First-principles data

W4C3 in R3m, no. 160; PET-OMat-S (machine-learned potential); bulk elastic modulus 339 GPa
Li2Ga2Se3Te in C2; PET-OMat-S (machine-learned potential); bulk elastic modulus 33 GPa
GaSc5N6 in Pmmm, no. 47; r²SCAN; bulk elastic modulus 214 GPa
PdHfSc2 in P4/mmm, no. 123; PBEsol; bulk elastic modulus 96 GPa
YNi3Mn2 in P6/mmm; PBEsol; bulk elastic modulus 124 GPa
ZnHfMg in I4mm, no. 107; HSE06; bulk elastic modulus 72 GPa
Zn3Rh2La in P6/mmm, no. 191; HISS; bulk elastic modulus 115 GPa
Al5NP3As in Imm2, no. 44; PET-OMAD-S (machine-learned potential); bulk elastic modulus 92 GPa
AlTaZrC in P-3m1, no. 164; PET-MAD-S 1.6 (machine-learned potential); bulk elastic modulus 144 GPa
ordered EuCuSi0.5Ge0.5 in P-6m2, no. 187; PBEsol; bulk elastic modulus 72 GPa
ordered In0.5Al0.5Te in R-3m, no. 166; PBEsol; bulk elastic modulus 39 GPa
Mg2YSbO6 in R3, no. 146; PBEsol; bulk elastic modulus 144 GPa
Ti4Ta2CN2 in C2, no. 5; SevenNet-0 (machine-learned potential); bulk elastic modulus 232 GPa
ordered InTe0.75S0.25 in Pm, no. 6; r²SCAN (remark: doubtful: it relaxed to a cell whose proportions differ from the given one's by over 8%); bulk elastic modulus 21 GPa
BaLaSn2O6 in Fm-3m; HSE06; bulk elastic modulus 130 GPa
In4AuCo in P4/mmm, no. 123; HSE06; bulk elastic modulus 85 GPa
VSi4C5 in P3m1, no. 156; PBEsol; bulk elastic modulus 215 GPa
Ag2CaS2 in I41/amd, no. 141; PBEsol; bulk elastic modulus 51 GPa
SnInNaF6 in P312, no. 149; PET-MAD-S 1.6 (machine-learned potential); bulk elastic modulus 25 GPa
GaPtV in P-62m, no. 189; PBEsol; bulk elastic modulus 202 GPa
ordered MgAuAl0.25Ga0.75 in P-43m, no. 215; HSE06; bulk elastic modulus 76 GPa
IrHfGe2 in P4/nmm, no. 129; PET-OMat-S (machine-learned potential); bulk elastic modulus 130 GPa
Al5As3O3 in Pmm2, no. 25; SevenNet-0 (machine-learned potential); bulk elastic modulus 51 GPa
Cs6OS2 in P-3m1, no. 164; PBEsol; bulk elastic modulus 19 GPa
Al2PtTi in P4/mmm, no. 123; PBEsol; bulk elastic modulus 150 GPa
NbAu3Se2Te2 in Cmm2, no. 35; HSE06; bulk elastic modulus 31 GPa
Sn3Se4 in Pbam, no. 55; PBEsol; bulk elastic modulus 28 GPa
SnHfTe4 in C2/m, no. 12; rVV10; bulk elastic modulus 32 GPa
NbCuAg2Te4 in P-42m, no. 111; PBEsol; bulk elastic modulus 27 GPa
K4Ca2Cd2BiSb3 in Fmm2; PBEsol; bulk elastic modulus 22 GPa
Cd3HgZn3S7 in R3m; Stillinger-Weber (force field); bulk elastic modulus 78 GPa
Ba2GeAl in R3m, no. 160; PBEsol; bulk elastic modulus 20 GPa